Calculated properties

[r2SCAN meta-GGA] amorphous In-Zn oxide (In:Zn = 1:1), In atom (bonded to 5 O; to 6 O without the defect; 2.68 Å from the defect) at an O vacancy (charge +2; the missing O was bonded to 3 In and 1 Zn; nearest metals Zn at 1.8 Å, In at 2.5 Å, In at 2.7 Å, In at 2.7 Å and Zn at 3.0 Å) (remark: not checked against measurements; a learned potential made the glass; includes a lasting rearrangement of the glass; without the cell's charged background, about 0.2 eV higher per unit of positive charge; with the core hole its sign may differ): In 1s BE shift (initial state only) vs. mean In BE of the defect-free film = 0.13 eV, In 1s BE shift (initial state only, same atom, defective minus pristine) = 0.00 eV
[r2SCAN meta-GGA] amorphous In-Ga-Zn oxide (In:Ga:Zn = 10:1:1), In atom (with a share of the trapped electrons; neighbours O at 2.19, 2.19, 2.20 and 2.24 Å; nearest metal In at 3.01 Å; 2.76 Å from the defect) at interstitial H (charge -1; as a hydroxyl; nearest metals Ga at 2.7 Å, Zn at 2.7 Å, In at 2.8 Å, In at 3.0 Å and In at 3.2 Å) (remark: not checked against measurements; a learned potential made the glass; it may ionize in a larger cell; metals trap two of the electrons, and in HSE06 such forms are almost never as stable as charge +1; includes a lasting rearrangement of the glass; without the cell's charged background, about 0.2 eV higher per unit of positive charge; with the core hole its sign may differ): In 1s BE shift (initial state only) vs. mean In BE of the defect-free film = 0.30 eV, In 1s BE shift (initial state only, same atom, defective minus pristine) = 0.06 eV